Calculated properties

Calculations on Ge3Sn4Si in No. 121 with PBEsol yield a formation enthalpy of 0.06 eV/atom.
With PET-OMAD-S (machine-learned potential), we obtain for Au6GeBi2 in No. 164 a formation enthalpy of 0.00 eV/atom.
Calculations on K2LaO6At in No. 225 with LAK (remark: doubtful: it includes the strain energy of another functional's geometry) yield a formation enthalpy of -1.89 eV/atom.
With LDA, we obtain for Mn2CoB2 in No. 65 (remark: doubtful: it includes the strain energy of another functional's geometry) a formation enthalpy of -0.33 eV/atom.
With HSE06, we obtain for CaIrZn2 in No. 63 a formation enthalpy of -0.36 eV/atom.
With PBEsol, we obtain for Zn3Cd2HgTe6 in No. 8 a formation enthalpy of -0.33 eV/atom.
Calculations on orthorhombic LaTiO3 with r2SCAN yield a formation enthalpy of -3.51 eV/atom.
Calculations on Ag2GeTe3 in No. 44 with HSE06 (remark: doubtful: it includes the strain energy of another functional's geometry) yield a formation enthalpy of -0.14 eV/atom.
Calculations on Y2NiAs2 in No. 194 with PBEsol yield a formation enthalpy of -1.30 eV/atom.
Calculations on Al3PAs2 in No. 44 with PBEsol yield a formation enthalpy of -0.48 eV/atom.
With SevenNet-l3i5 (machine-learned potential), we obtain for Ca5Ir3S9O3 in No. 189 a formation enthalpy of -1.07 eV/atom.
With PBEsol, we obtain for TiVCoAl in No. 216 a formation enthalpy of -0.32 eV/atom.